compound & symmetry & case & theory & remark & result \\
\hline
Ru1 Si1 & Pm-3m, No. 221 & constant hydrostatic P = −2 GPa, tension ∥ [111], other σ_ij relaxed, σ and ε referenced to the state under P alone & r2SCAN & - & true tensile stress at 1% strain 1.94 GPa; true tensile stress at 2.5% strain 5.01 GPa; true tensile stress at 5% strain 9.57 GPa \\
LiF & Fm-3m & in tension along [110], other stresses relaxed & RPBE & past the first instability in r2SCAN & true tensile stress at 15% strain 7.92 GPa; true tensile stress at 17.5% strain 8.26 GPa; true tensile stress at 20% strain 8.44 GPa; true tensile stress at 22.5% strain 8.46 GPa; true tensile stress at 25% strain 8.37 GPa; true tensile stress at 27.5% strain 8.17 GPa \\
Al2 Pt1 & Fm-3m, No. 225 & fluorite structure, uniaxial tension along [110], all other stress components relaxed & r2SCAN & past the first instability in r2SCAN & true tensile stress at 17.5% strain 23.9 GPa \\
CeO2 & Fm-3m & fluorite-type structure, in tension along [100], other stresses relaxed & RPBE & past the first instability in r2SCAN & true tensile stress at 7.5% strain 19.3 GPa; true tensile stress at 10% strain 25.0 GPa; true tensile stress at 12.5% strain 30.5 GPa; true tensile stress at 15% strain 35.6 GPa; true tensile stress at 17.5% strain 40.3 GPa; true tensile stress at 20% strain 44.5 GPa \\